Computed values

r2SCAN+U predicts that NaV4O10 (P-1) has a conduction-band effective mass of 17.00 m_e.
r²SCAN gives Ca₃Ir₂Zn₃ (Pnma) an electron occupation of the 5d subshell per iridium atom of 8.8, a normalized first moment of the occupied Ir 5d projected density of states about E_F of -2.08 eV, an electron occupation of the 3d subshell per zinc atom of 10 and a normalized first moment of the occupied Zn 3d projected density of states about E_F of -7.16 eV.
HSE gives Li₃CrCl₆ (R3̄) a largest magnitude of the magnetisation integrated over one Cr-centred atomic sphere of 2.78 Bohr magnetons.
r²SCAN gives CsKMoO₄ (P2₁/m) a conduction-band effective mass of 3.90 m_e.
r²SCAN predicts that Mg₂Rh₂Ge (Immm) has a rhodium 4d density of states at the Fermi energy per eV per rhodium atom of 0.44, a germanium 4s density of states at the Fermi energy per eV per germanium atom of 0.083 and a germanium 4p density of states at the Fermi energy per eV per germanium atom of 0.44.
r2SCAN shifted to the HSE06 gap predicts that La₂MgSnO₆ (P2₁/c) has a refractive index in the long-wavelength limit of 1.99, an ε_∞ of 3.96, a n at 589 nm of 2.02, a long-wavelength Δn of 0.028, a 589 nm birefringence of 0.030 and an Abbe coefficient of 43.
r2SCAN+rVV10 predicts that Mg₂AsI (R3̄m) has an enthalpy of formation of -0.88 eV per atom.
r2SCAN+rVV10 shifted to the HSE06 gap predicts that CdGa₂Br₂Cl₆ (P3̄) has a direct absorption edge (α = 1 μm⁻¹) of 4.07 eV, a computed excess of the optical onset over the energy gap of 0.84 eV, a direct absorption edge (α = 10 μm⁻¹) of 5.25 eV, an α_dir(589 nm) of 0.00 per μm and an ideal solar cell efficiency for a 0.5 μm thick absorber with direct absorption only of 0.4 %.
r²SCAN predicts that cubic SrTiO₃ (Pm3̄m) has a B_0 of 190 GPa. As measured, it has a bulk modulus of 174 GPa (cubic perovskite, adiabatic).
r²SCAN gives V12CoGa3 (Pmmm) a net spin moment of 0.00 μB per atom.
r²SCAN gives Hf₃Ti₂Rh₃ (P6₃/mcm) a principal component of the electric field gradient at the hafnium site of -6.15 ×10²¹ V/m², an EFG asymmetry (Hf) of 0.68, a magnitude of C_Q(Hf) of 501 MHz, a highest Hf NQR frequency of 102 MHz, a principal component of the electric field gradient at the titanium site of 2.47 ×10²¹ V/m² and an EFG asymmetry (Ti) of 0.00.
r²SCAN predicts that Ti3Au2Al (P4/mmm) has a plasma energy of 4.58 eV, a square root of the mean-square Fermi velocity of 4.87 ×10⁵ m/s, a ρ·λ of 12.5 ×10⁻¹⁶ Ω m², a minimum plasma energy ħω_p of 2.91 eV, a maximum plasma energy ħω_p of 5.22 eV and a product of resistivity and electron mean free path along the most favourable axis of 9.84 ×10⁻¹⁶ Ω m².